First-principles data

Crystal, Theory, Result
monolayer BiClTe stacked on monolayer MoS2, r²SCAN+rVV10, interlayer binding energy 14.0 meV/Å^2; d_interlayer 3.57 Å
cubic TiN(100) covered by cubic SrHg(100), r²SCAN+rVV10, W_sep 0.969 J/m^2; shortest nearest-neighbor distance across the interface 2.48 Å; Φ(SrHg) − Φ(TiN) 1.10 eV